Compound; System; Functional; Remark; Bonded C–H distance [Å]; Bonded C–Si distance [Å]; Vertical position with respect to the top non-H surface atom prior to adsorption [Å]
α-cristobalite SiO2(101) surface with 4.9 single silanol groups per nm²; "C atom (in C4H12NO3Si; bonded to 3 H and Si; one of 2 alike) of the adsorbed product of the step O-SiMe2(NMe2)* + O3 → O-SiMe2(NMeCH2-OOOH)* (earlier: SiMe2(NMe2)2 binds at O-H and loses NMe2 as HNMe2), coverage 0.61 per nm²"; r2SCAN+rVV10; the product may have lower forms; 1.09; 1.85; 1.8